Computed values

| compound | system | theory | remark | result |
|---|---|---|---|---|
| fully passivated Si(100)-2×1 with one NH2 on each dimer atom along one side of the row and one H on each along the other | band of the symmetric C-H stretch of CH3 bonded to Si (3 modes per cell) at the reacting site after the step N-H* + SiMe3(NMe2) → N-SiMe3* + HNMe2, 1.2 nm² surface cell | r²SCAN+rVV10 | the product may have lower forms | harmonic wavenumber (intensity-weighted mean) 3007 cm-1; anharmonic wavenumber (Morse estimate) 2880 cm-1; harmonic wavenumber with D in place of H 2161 cm-1 |
| β-Si3N4(0001) with surface densities of 6.0 nm⁻² for NH2 and 6.0 nm⁻² for NH | band of the bend of NH bonded to two Si (the higher in wavenumber of 2 such; one mode per cell) at the reacting site before the step N-H* + Hf(NMe2)4 → N-Hf(NMe2)3* + HNMe2, 1.5 nm² surface cell | r²SCAN+rVV10 | such values missed their lab check in r2SCAN+rVV10 | harmonic wavenumber 1224 cm-1; harmonic wavenumber with D in place of H 1053 cm-1 |